a free-standing (101) film of 5 cation layers cut from tetragonal (P42/nmc) HfO2, indexed on a 3.6 × 3.6 × 5.2 Å cell, with 1 × (O added as a peroxide) on each face per 45 Å² cell
functional: r2SCAN+rVV10
remark: not checked against measurements
surface stress along the cell's 7.13 Å edge (positive if tensile): 2.80 N/m
surface stress perpendicular to the cell's 7.13 Å edge (positive if tensile): 4.22 N/m
magnitude of the shear surface stress along the cell's 7.13 Å edge: 0.59 N/m